Simulation summary

hexagonal rhenium (space group P63/mmc), freestanding 0.48 nm (10-10) film, 4 atomic planes, both surfaces ending in Re 0.80 Å above the adjacent plane as cut by PBEsol + non-self-consistent spin-orbit coupling on rescaled r²SCAN geometries -> DOS at EF 0.787 states/(eV atom)
amorphous In-Ga-Zn oxide (In:Ga:Zn = 1:3:6), Zn atom (bonded to 4 O; to 5 O without the defect; 2.39 Å from the defect) at an O vacancy (charge 0; the missing O was bonded to 2 Ga and 1 Zn; nearest metals Ga at 1.0 Å, Ga at 2.0 Å, Zn at 2.4 Å, Zn at 3.1 Å and Zn at 3.6 Å) by HSE06 on r²SCAN geometries (remark: such values missed their lab check; a learned potential made the glass) -> nuclear quadrupole coupling constant C_Q of ⁶⁷Zn -17.9 MHz
amorphous In-Ga-Zn oxide (In:Ga:Zn = 3:1:1), In atom (neighbours O at 2.10, 2.12, 2.16, 2.16, 2.18 and 2.59 Å; nearest metal Zn at 2.90 Å; 2.96 Å from the defect) at interstitial H (charge +1; as a hydroxyl; nearest metals Ga at 2.4 Å, Zn at 2.4 Å, Zn at 2.7 Å, In at 3.0 Å and In at 3.2 Å) by DFT (r2SCAN) (remark: not checked against measurements; a learned potential made the glass; without the cell's charged background, about 0.2 eV higher per unit of positive charge; with the core hole its sign may differ) -> In 1s XPS binding energy shift (initial-state approximation) referenced to the mean of all In sites in the defect-free film -0.22 eV, initial-state contribution to the In 1s binding energy shift, referenced to the same atom with no defect present 0.28 eV
β-gallia (space group C2/m), defect pair of Fe incorporated on the Ga sublattice and Mg incorporated on the Ga sublattice, charge state +1, total spin 3/2, Ga sites with CN = 6 (avg. Ga–O 2.00 Å) and CN = 6 (avg. 2.00 Å), point group ≈ C1 by r²SCAN on HSE06 geometries (remark: the ground state is unsure) -> total spin population on the Fe atoms 2.49 electrons, total spin population on the Ga atoms 0.02 electrons, total spin population on the Mg atoms 0.01 electrons, total spin population on the O atoms 0.48 electrons
Ru(0001) with 1 ML of H in fcc sites, C atom (in C16H40N4Ta, which has no bond to the surface; bonded to N and 3 C) of reacted Ta(NtBu)(NEt2)3 (turned into C16H40N4Ta (with H from the slab, with no bond to the surface)), adsorbate coverage of 0.63 per nm² by PBEsol ΔSCF on r²SCAN+rVV10 geometries (remark: its lab check passed, but had no case like this; other products may be lower; the hole is probably overscreened in this small cell; a charge-transfer final state, so the main line may lie higher) -> C 1s BE (vs. EF, one-point calibration to experiment) 287.54 eV
surface reaction Si2H6* + F* → SiH3SiH2* + HF* on an Si/Ti-terminated C54-TiSi2(131) slab in the a < b < c axis setting by harmonic transition-state theory on r²SCAN+rVV10//rev-vdW-DF2 (remark: the same calculation in rev-vdW-DF2 missed its lab check on barriers) -> log₁₀(k1/s⁻¹), forward step, per site with θ = 1 for each adsorbed reactant, T = 200 °C -10.3, log₁₀(k1/s⁻¹), forward step, per site with θ = 1 for each adsorbed reactant, T = 300 °C -6.3, log₁₀(k1/s⁻¹), forward step, per site with θ = 1 for each adsorbed reactant, T = 400 °C -3.5
TaN (space group P-62m), dissolved Os, rich limits set by the pure elements or spontaneous vacancies, ignoring other compounds by PBEsol on r²SCAN geometries (remark: the same calculation in r2SCAN missed its lab check; may not be converged with the cell's size; this route is in doubt) -> activation energy for Ta-vacancy-mediated diffusion at equilibrium under Ta-rich conditions, referenced to the most stable site 6.41 eV, equilibrium Ea for Ta-vacancy-assisted diffusion from the ground-state site, N-rich 3.73 eV
CuAu-I Ga0.5Al0.5As, Re incorporated on the Al sublattice, chemically ordered alloy by DD-RSH-CAM -> lowest thermodynamically stable charge state -1 e